Simulation summary

Zr2SSe2Te in P3m1, #156, uniaxial strain ∥ [1-100]: -1% | PBE+D3(BJ) | length of lattice vector a: 3.657 Å | c-axis lattice parameter: 25.34 Å | calculated density: 5.619 g/cm^3 | ⟨d_NN⟩: 2.684 Å | shortest Te nearest-neighbour distance: 2.909 Å | first-shell Te bond distance (max.): 2.931 Å
D019 Ti3Sn, under 9 GPa | WC | DOS near E_F (about ±0.2 eV): 0.968 states/eV per atom
zirconium diselenide in P42/nmc, #137 | rVV10 | heat of formation: -1.07 eV/atom
Ba3HfSn2O9 in P4/mmm, -1% uniaxial strain along [110] | GGA-PBEsol | volume: 14.0 Å^3/atom
hafnium titanium vanadium oxide Hf2TiVO8 in P2, #3, +2.4% strain along [010], no Poisson relaxation | MACE-MPA-0 (machine-learned potential) | elastic strain energy: 6.077 meV/atom | σ (uniaxial, tension positive): 6.139 GPa
Sc3IrC4 in Immm | GGA-PBEsol | calculated band gap: 0.00 eV
Ta-Nb-V-Mn compound TaNbV3Mn in R3m, #160, +2% (0001) biaxial strain, out-of-plane dimension fixed | GGA-PBEsol | calculated band gap: 0.00 eV
NaSbCrO4 in P4322, #95 | PBE+U | length of lattice vector a: 6.639 Å | c-axis lattice parameter: 8.116 Å
Cu6S4SeTe in P3m1, #156 | MACE-MPA-0 (machine-learned potential) (remark: without LO-TO splitting) | top zone-centre optical mode: 304 cm-1
trigonal tellurium in P3121, #152 | revPBE (remark: doubtful: it relaxed to a cell whose proportions differ from the given one's by over 8%) | Debye temperature (elastic): 123.2 K; vs measured: Debye temperature 153 K (low temperature limit)
InAuO in Cmme, -1.5% biaxial strain in the (001) plane | GGA-PBE | DOS near E_F (about ±0.2 eV): 0.074 states/eV per atom | elastic strain energy: 1.138 meV/atom | mean in-plane stress σ_∥ (positive = tensile): -0.538 GPa
Y-Hg compound YHg in Fm-3m, #225 | WC | DOS near E_F (about ±0.2 eV): 1.275 states/eV per atom | mean Fermi speed: 3.893 10⁵ m/s | ΔE relative to the CsCl-type structure: 270.2 meV/atom